Calculations on Cs3Ga2F9 (P63/mmc) with r2SCAN yield a shear modulus of 12.1 GPa, a Young's modulus of 31.3 GPa, a Poisson ratio of 0.29, a density of 4.65 g/cm³, a hydrostatic bulk modulus of 24.5 GPa and a universal anisotropy index of 0.11.
Calculations on manganese neptunium tin sulfide (MnNpSn₂S₅) (Cmc2₁) with r²SCAN+rVV10 yield an electrons per atom (filled shells, Mn 3d) of 5.3, a band centre from the valence band top (filled shells, Mn 3d) of -2.89 eV, an electrons per atom (filled shells, Np 6d) of 2.3, an electrons per atom (filled shells, Np 5f) of 3.9, a band centre from the valence band top (filled shells, Np 5f) of -1.14 eV and an electrons per atom (filled shells, Sn 5s) of 1.8.